Calculated properties

crystal & symmetry & theory & remark & hole mass (harmonic mean over directions) [m_e] \\
\hline
Ca2ZrTiO6 & I4/m & LDA & doubtful & 0.728 \\